Simulation summary

diffusion of niobium in bulk iridium
functional: RPBE
remark: the same calculation in r2SCAN missed its lab check
diffusion barrier of the Nb_IrV_Ir pair: 2.63 eV